With r2SCAN, we obtain for a tetragonal SnCs$_{4}$O$_{4}$(101) slab (space group P-42$_{1}$c) a surface energy of 0.2 J/m2.

With r2SCAN, we obtain for a tetragonal ReTa$_{3}$(001) slab (space group P4/mmm) a surface energy of 3.4 J/m2.

Calculations on a rhombohedral Pd$_{3}$MgCa$_{2}$(01-15) slab (space group R-3m) with r2SCAN yield a surface energy of 1.0 J/m2.

Calculations on a tetragonal AlIn$_{2}$AgLi$_{2}$Te$_{6}$(105) slab (space group I-42d) with r2SCAN yield a surface energy of 0.4 J/m2.

Calculations on an orthorhombic CdAgRbTe$_{2}$(011) slab (space group Pnma) with r2SCAN+rVV10 yield a surface energy of 0.4 J/m2.

With r2SCAN, we obtain for a rhombohedral MgYNaTeSe$_{2}$(0001) slab (space group R3m) a surface energy of 0.4 J/m2.

Calculations on a monoclinic Sb$_{3}$AsO$_{6}$(101) slab (space group P2$_{1}$) with r2SCAN (remark: perhaps lowered by a distortion) yield a surface energy of 0.4 J/m2.

With r2SCAN, we obtain for an orthorhombic AlDyB$_{4}$(131) slab (space group Cmmm) a surface energy of 2.0 J/m2.

Calculations on a tetragonal Pd$_{2}$Na$_{4}$O(112) slab (space group I4/mmm) with r2SCAN yield a surface energy of 0.5 J/m2.

With r2SCAN, we obtain for an orthorhombic NiDyB$_{4}$(021) slab (space group Pbam) (spin polarisation off) a surface energy of 2.1 J/m2.

Calculations on an orthorhombic SnRb$_{2}$Cl$_{2}$F$_{2}$(401) slab (space group Pnma) with r2SCAN+rVV10 yield a surface energy of 0.2 J/m2.

With r2SCAN, we obtain for the (20-1) surface of MgGa11Nb3O24 (space group Cm) a surface energy of 0.9 J/m2.